Simulation summary

- CsMgI3 [P63/mmc], (10-10) surface, 14.1 Å film: DFT-HSE06 EA 1.57 eV
- NaMnBi [P4/nmm], neutral Mn_i center, periodic cell with 24 atoms: DFT-HSE06 (remark: doubtful: the moment doesn't fit the electron count, so bands are partly filled on this k-mesh) calculated HOMO-LUMO energy gap ΔEHL 0.000 eV, net spin magnetisation per cell 3.752 Bohr magnetons, maximum spin magnetic moment on a single atom 4.291 Bohr magnetons